* the gas-phase dissociative ionization e⁻ + V(O)H2 → VH2⁺ (rearranged) + O + 2 e⁻: r2SCAN-D4//ωB97X-D3(BJ) (remark: not checked against measurements) thermodynamic threshold energy at 0 K 13.58 eV
* Pt5AlP (space group P4/mmm), r2SCAN structure: LAK a-axis ρ₀λ figure of merit in the constant-mean-free-path approximation 44.2 ×10⁻¹⁶ Ω m², resistivity–mean free path product for transport along c, constant-λ approximation 31.4 ×10⁻¹⁶ Ω m², ρ_0λ from the directionally averaged conductivity in the constant-mean-free-path approximation 38.9 ×10⁻¹⁶ Ω m²
* clean Ru(0001), bis(ethylcyclopentadienyl)ruthenium adsorbed on a full inhibitor layer of benzotriazole (bound by benzotriazole → C6H5N3*; 1.9 per nm²), slab cell with a surface area of 1.57 nm²: transition-state theory on optB88-vdW//r2SCAN+rVV10 (remark: not checked against measurements; with estimated vibrations) molecular desorption activation energy from the local Arrhenius slope at 250 °C 1.11 eV, lg(k_des/s⁻¹), molecular desorption, T = 150 °C 5.0, lg(k_des/s⁻¹), molecular desorption, T = 250 °C 7.6, lg(k_des/s⁻¹), molecular desorption, T = 350 °C 9.3
* reaction Al(N(CH3)2)(C2H5)2* → Al(N(CH3)2)(C2H5)* + C2H5* on Al-terminated Al3Ti(110): rev-vdW-DF2 (remark: this method puts whole depositions too far uphill) reaction energy at infinite separation of the adsorbed species -0.18 eV
* amorphous SiO2 with one OH group per six Si atoms (Si36O75H6 model), reaction Si-O + HF → Si-F + H-O of one molecule with one Si-O bond, reacted configuration for one typical 1.62 Å bond, starting first shell of attacked Si: 4 O, of departing O: 2 Si, starting angle at O 142°: r2SCAN+rVV10 (remark: the glass is a bond-switching model) Bader charge on Si at the site of attack 3.26 e, leaving O Bader charge -1.48 e, Bader charge q of the F from the incoming molecule -0.85 e, Bader charge q(H) of the transferred atom 0.67 e
* SiO2 on 4H-SiC(0001) and (000-1), Si atom (bonded to 3 C at 1.80 to 1.81 Å; 2.4 Å from the defect's centre; 6.1 Å into the 4H-SiC from the interface at the Si face (0001) of 4H-SiC) at a C vacancy with 3 N in place of 3 Si beside it (charge +3; 3.7 Å into the 4H-SiC from the interface at the Si face (0001) of 4H-SiC) in a stack: PBEsol ΔSCF on HSE06 geometries (remark: atoms' shifts narrowly missed their lab check; one small model of the interface; includes a wider rearrangement of the stack; atoms move off their sites; the frozen core made Si's shifts 12% too large in test molecules) Si 2p core-level shift (CLS) referenced to the average binding energy inside the 4H-SiC with the defect absent 0.90 eV, Si 2p core-level shift in the initial-state approximation, relative to the average for atoms inside the 4H-SiC in the absence of the defect 1.67 eV, screening term in ΔE_B(Si 2p), with the mean line inside the defect-free 4H-SiC taken as zero -0.77 eV
* gas-phase reaction PtCp2 + H2O → PtCp(OH) + CpH: PBE0-D3(BJ) (remark: not checked against measurements; the saddle lies below the separated products; the barrier from the reactants' complex may be much higher) enthalpy of activation, ΔH‡, at T = 298 K for a single step, with separated reactants as the zero of enthalpy 45.1 kJ/mol, ΔS‡ (298 K, 1 bar), one step, relative to separated reactants -154 J/(mol K)
* gas-phase reaction SiI2(CH3)2 → C2H6 + SiI2: PBE0-D3(BJ) (remark: not checked against measurements) molar reaction enthalpy at 298 K 204.5 kJ/mol, reaction entropy change, ΔS_r, at 298 K and 1 bar 151 J/(mol K)
* rupture of the boron–oxygen bond of B(OH)2–OSi(OH)3, a molecular model of borosilicate glass, through H3O⁺-mediated acid hydrolysis in water, 1 further explicit water, etchant at 1 mol/L, associative path: PBE0-D3(BJ)/SMD//B3LYP-D4 (remark: this method missed its lab check; with so few waters the separated reactants lie too high, so the etchant seems too reactive) Gibbs free energy of activation ΔG‡ at 25 °C for the greatest climb from the reactants or any previously reached minimum 72.7 kJ/mol, decadic logarithm of the Eyring–Polanyi rate per bond in s⁻¹ at 25 °C with etchant at 1 mol dm⁻³ 0.1
* Hf0.5Zr0.5O2 (polar orthorhombic Pca2₁) doped with Y on 6.25% of the cation sublattice and charge-balanced by vacancies on 1.56% of O sites, (111) film, in-plane biaxial strain +3%, a single quasi-random Hf15Zr15Y2O63 configuration: DFT-LDA (remark: not checked against measurements) one third of the trace of the static dielectric tensor at fixed strain 29.0, through-thickness static dielectric constant at fixed strain 27.9, average ion-clamped dielectric constant ε_∞ 5.23, low-frequency dielectric constant along [100], the long axis, at constant strain 22.1, constant-strain static dielectric constant, b-axis component 30.1, ε_cc(0) at fixed strain, c being the polar axis 34.8
* fluorinated rutile SnO2(110), with 9.3 F per nm², reaction Sn* + 4 F* + 2 CH4(g) → Sn vacancy + SnF2(CH3)2(g) + 2 HF(g) at a top Sn atom (originally bonded to 5 O and 1 F), 1.29 nm² cell: RPBE//r2SCAN+rVV10 (remark: r2SCAN+rVV10 missed its lab check on which materials etch; sensitive to the slab's thickness) ΔE_rxn per atom removed (overall reaction) 3.66 eV
* 5-layer stack of WSe2 in AbA CaC AcA BaB AbA stacking, stacking sequence read from the bottom up, capital letters denote anions: HSE06 on r2SCAN+rVV10 geometries (remark: not checked against measurements) VB edge position at Γ relative to E_vac on the upper side -5.205 eV, contribution of layer 1 from the bottom to the valence band maximum 10 %, contribution of layer 2 from the bottom to the valence band maximum 34 %, contribution of layer 3 from the bottom to the valence band maximum 37 %, contribution of layer 4 from the bottom to the valence band maximum 16 %, contribution of layer 5 from the bottom to the valence band maximum 3 %
* reaction MoF5* + BH2* → MoF4* + BH2F* on Mo(110) precovered with 23.2 B per nm², lateral cell area: 1.12 nm²: harmonic transition-state theory on rev-vdW-DF2 (remark: this method missed its lab check on clean surfaces' barriers; a ligand has nearly left the adsorbed molecule; an adsorbed state may be short-lived; the barrier may be too low, as DFT didn't follow the whole path; only an estimate, as no saddle converged; further bonds break past the saddle) log10 of the forward rate constant in s⁻¹ at 200 °C, per site at unit coverages 4.2, log10 of the forward rate constant in s⁻¹ at 300 °C, per site at unit coverages 5.5, log10 of the forward rate constant in s⁻¹ at 400 °C, per site at unit coverages 6.5
* clean strained-Ge (001) surface (2×1, −1.5% in-plane strain), reaction Si2H6(g) → Si2H5* + H* (dissociative adsorption) at the two atoms of one dimer (bare Ge and bare Ge), lateral cell area of 2.48 nm²: r2SCAN+rVV10 TS distance between the Si and Ge atoms that become bonded 2.77 Å, TS distance between the H and Ge atoms that become bonded 1.68 Å, TS bond length of the Si–H bond that is cleaved 1.77 Å, minimum possible magnitude of the imaginary frequency at the saddle point 221 1/cm
* amorphous In-Ga oxide (In:Ga = 2:1), O atom (bonded to 3 In; 2.98 Å from the defect) at an O vacancy (charge +2; the missing O was bonded to 1 In and 2 Ga; nearest metals Ga at 2.1 Å, In at 2.4 Å, Ga at 2.6 Å, In at 3.3 Å and In at 3.3 Å): LAK on r2SCAN geometries (remark: such values missed their lab check; a learned potential made the glass; the sign means little, as η is near 1) C_Q (e²qQ/h) of ¹⁷O 4.15 MHz
* cyclo[CH2CH2CH2CH2CH]* -> cyclo[CH2CH2CH2CHCH]* + H* on Al-terminated Al3Ta(110): r2SCAN+rVV10//rev-vdW-DF2 (remark: the same calculation in rev-vdW-DF2 missed its lab check) activation barrier relative to the adsorbed reactant 1.10 eV